Calculated properties

Task: estimate the hybrid DFT (HSE06) result for Ba2Pb [Pnma].
Answer: calculated band gap 0.38 eV

Q: What does hybrid DFT (HSE06) give for KY(TeO3)2 [P21/c]?
A: The calculated band gap is 4.79 eV.

Q: What does hybrid DFT (HSE06) give for Hg2SnCl6 [I-4]?
A: The calculated band gap is 2.61 eV.

Task: estimate the hybrid DFT (HSE06) result for Cs3AgO [P63/mmc].
Answer: calculated band gap 2.15 eV